First-principles data

crystal, system, method, remark, result
amorphous InGaZnO4, "O atom (of a hydroxyl; neighbours Zn at 2.00 Å (which has 4 O), In at 2.17 Å (5 O); H at 0.970 Å; 0.97 Å from the defect) at interstitial H (charge +1; as a hydroxyl; nearest metals Zn at 2.4 Å, Ga at 2.5 Å, In at 2.8 Å, In at 2.9 Å and Zn at 2.9 Å)", LAK ΔSCF on r2SCAN geometries, "a learned potential made the glass; includes a lasting rearrangement of the glass; without the cell's charged background, about 0.2 eV higher per unit of positive charge", O 1s core-level binding energy shift relative to the O average in the defect-free film 1.48 eV
SiO2 on Si(001), O atom (bonded to 1 P at 1.61 Å and 1 Si at 1.61 Å with an angle of 173°; bonded to the added P; 3.8 Å into the amorphous SiO2 from the interface) at a Si dangling bond (backed by three O) with P in place of the Si (charge 0; 3.1 Å into the amorphous SiO2 from the interface) in a stack, HSE06 ΔSCF, atoms' shifts narrowly missed their lab check; one small model of the interface, defect-induced shift in the O 1s binding energy of the same atom 0.01 eV
wurtzite aluminum nitride, "oxygen substitutional on nitrogen complexed with a nitrogen-site vacancy, charge 0, atom: O with 4 Al at 1.83 to 2.10 Å, part of the defect", PBEsol ΔSCF on r2SCAN geometries, such values missed their lab check, O 1s core-level shift with respect to O_N in the +1 charge state -1.47 eV
amorphous InZnO_x (In/Zn = 1/5), "O atom (neighbours Zn at 1.93 Å (which has 4 O), Zn at 2.00 Å (4 O), In at 2.10 Å (5 O), Zn at 2.16 Å (5 O); 2.53 Å from the defect) at an O vacancy (charge +2; the missing O was bonded to 3 In and 2 Zn; nearest metals In at 2.5 Å, In at 2.5 Å, Zn at 2.5 Å, In at 2.6 Å and Zn at 2.7 Å)", r2SCAN ΔSCF, "not checked against measurements; a learned potential made the glass; without the cell's charged background, about 0.2 eV higher per unit of positive charge", O 1s core-level binding energy shift relative to the O average in the defect-free film 0.25 eV
clean (100) surface of TiN, "O atom (bonded to H and C, and to Ti of the surface; donating an H bond to O) of intact adsorbed acetylacetone (enol), coverage 0.86 per nm²", PBEsol ΔSCF on r2SCAN+rVV10 geometries, not checked against measurements, "core-level O 1s binding-energy shift (relative to O bonded to H and C in gaseous Hacac, after adding the adsorbate-free surface's work function) -3.09 eV"
amorphous ZrO2 on an amorphous SiO2 substrate, O atom (bonded to 4 Zr at 2.05 to 2.57 Å; 4.8 Å into the amorphous ZrO2 from the interface) in a stack, PBEsol ΔSCF on HSE06 geometries, atoms' shifts narrowly missed their lab check; one small model of the interface, O 1s CLS vs. mean BE inside a-ZrO2 -0.01 eV; initial-state ΔBE(O 1s) vs. mean line in the a-ZrO2 interior -0.04 eV; final-state contribution to the O 1s core-level shift relative to the mean line inside the amorphous ZrO2 0.03 eV
amorphous In-Ga-Zn oxide (In:Ga:Zn = 1:3:6), "O atom (of a hydroxyl; neighbours Zn at 2.03 Å (which has 4 O), Zn at 2.11 Å (5 O), In at 2.28 Å (5 O); H at 1.002 Å; 1.0 Å from the defect) at interstitial H (charge +1; as a hydroxyl; nearest metals Zn at 2.4 Å, Zn at 2.5 Å, Zn at 2.7 Å, Ga at 2.9 Å and In at 2.9 Å)", r2SCAN ΔSCF, "a learned potential made the glass; without the cell's charged background, about 0.2 eV higher per unit of positive charge", O 1s core-level binding energy shift relative to the O average in the defect-free film 1.37 eV
amorphous HfO2 between TaN(001) electrodes, O atom (bonded to 5 Hf at 2.24 to 2.70 Å; 4.3 Å into the amorphous HfO2 from the electrode's outer plane) in a stack, r2SCAN ΔSCF, atoms' shifts narrowly missed their lab check; one small model of the interface; the shift's zero is unsure by a few tenths of an eV, O 1s binding energy shift relative to the average in amorphous HfO2 at 3 to 5.5 Å from the metal -0.04 eV
amorphous HfO2 on an amorphous InGaZn4O7 substrate, O atom (bonded to 3 Hf at 2.08 to 2.22 Å; 3.9 Å from the defect's centre; 1.7 Å into the amorphous HfO2 from the interface) at an O vacancy with 2 N in place of 2 O beside it (charge 0; 1.1 Å into the amorphous InGaZn4O7 from the interface) in a stack, r2SCAN ΔSCF on HSE06 geometries, atoms' shifts narrowly missed their lab check; one small model of the interface; includes a wider rearrangement of the stack; includes this model's interface dipole, O 1s XPS peak shift toward higher binding energy from the average position inside the amorphous InGaZn4O7 before the defect is introduced -0.70 eV
amorphous In-Ga-Zn oxide (In:Ga:Zn = 1:1:2), hydroxyl's O at an O vacancy holding two H (charge +2), r2SCAN ΔSCF, "a learned potential made the glass; without the cell's charged background, about 0.2 eV higher per unit of positive charge; some sites include a lasting rearrangement of the glass", "mean O 1s binding energy of 5 sites minus that of all O atoms in the defect-free film 1.69 eV; ΔBE(O 1s) relative to the O mean in the defect-free film (min of 5 sites) 1.29 eV; O 1s binding energy minus its mean over O atoms in the defect-free film, highest of 5 sites 1.98 eV"
"amorphous mixed oxide of indium, gallium and zinc in the atomic proportions 1:3:2", "O atom (neighbours Ga at 1.85 Å (which has 4 O), Ga at 1.94 Å (4 O), Ga at 1.98 Å (4 O); 2.43 Å from the defect) at an O vacancy (charge +2; the missing O was bonded to 2 In and 1 Ga; nearest metals Ga at 2.0 Å, Ga at 2.4 Å, In at 2.4 Å, In at 3.0 Å and Ga at 3.0 Å)", LAK ΔSCF on r2SCAN geometries, "not checked against measurements; a learned potential made the glass; includes a lasting rearrangement of the glass; without the cell's charged background, about 0.2 eV higher per unit of positive charge", O 1s core-level binding energy shift relative to the O average in the defect-free film 0.94 eV
m-hafnium oxide, "interstitial hydrogen complexed with interstitial nitrogen, charge +2, atom: O with 1 N at 1.44 Å and 3 Hf at 2.21 to 2.39 Å, 1.4 Å from the defect", r2SCAN ΔSCF, such values missed their lab check, "oxygen 1s core-electron binding energy minus its value at the same site in the defect-free lattice 3.29 eV; ΔEB(O 1s) relative to the perfect-crystal O site average 3.04 eV; initial-state component of the oxygen 1s XPS chemical shift, referenced to the same crystallographic site in the defect-free host 3.09 eV; ΔEB(O 1s) due to final-state effects (vs. the same site in the pristine host) 0.20 eV"
nitrided 4H-SiC/SiO2 stack with (0001) and (000-1) interfaces, O atom (bonded to 2 Si at 1.66 Å with an angle of 118°; 2.6 Å from the defect's centre; 0.9 Å into the amorphous SiO2 from the interface at the Si face (0001) of 4H-SiC) at an O vacancy (charge 0; 0.9 Å into the amorphous SiO2 from the interface at the Si face (0001) of 4H-SiC) in a stack, PBEsol ΔSCF on HSE06 geometries, atoms' shifts narrowly missed their lab check; one small model of the interface, "O 1s XPS peak shift toward higher binding energy from the average position inside the amorphous SiO2 before the defect is introduced -0.92 eV; initial-state term of the O 1s XPS chemical shift, measured from the mean peak position within the amorphous SiO2 layer of the model without the defect 0.14 eV; O 1s final-state shift, referenced to the mean peak position in the interior of the pristine amorphous SiO2 -1.06 eV"
"amorphous mixed oxide of indium, gallium and zinc in the atomic proportions 4:2:3", "O atom (neighbours Ga at 1.84 Å (which has 4 O), Ga at 1.84 Å (4 O), Zn at 1.99 Å (4 O)), defect-free, quenched sample 3", LAK ΔSCF on r2SCAN geometries, not checked against measurements; a learned potential made the glass, O 1s core-level binding energy shift relative to the O average in the defect-free film 0.65 eV
amorphous ZrO2 on an amorphous Al2O3 substrate, O atom (bonded to 4 Al at 1.79 to 2.06 Å; 4.5 Å from the defect's centre; 4.1 Å into the amorphous Al2O3 from the interface) at an O vacancy (charge 0; 3.1 Å into the amorphous Al2O3 from the interface) in a stack, r2SCAN ΔSCF on HSE06 geometries, atoms' shifts narrowly missed their lab check; one small model of the interface; includes a wider rearrangement of the stack; includes this model's interface dipole, O 1s XPS peak shift toward higher binding energy from the average position inside the amorphous ZrO2 before the defect is introduced 2.05 eV
"amorphous mixed oxide of indium, gallium and zinc in the atomic proportions 5:1:6", "O atom (of a hydroxyl; neighbours In at 2.13 Å (which has 5 O), In at 2.21 Å (5 O), In at 2.47 Å (6 O); H at 1.006 Å; 1.01 Å from the defect) at an O vacancy holding two H (charge +2; as one H on metal and a hydroxyl; the missing O was bonded to 3 In; nearest metals In at 2.0 Å, In at 2.3 Å, In at 2.6 Å, In at 2.9 Å and In at 3.3 Å)", r2SCAN ΔSCF, "a learned potential made the glass; without the cell's charged background, about 0.2 eV higher per unit of positive charge", O 1s core-level binding energy shift relative to the O average in the defect-free film 1.71 eV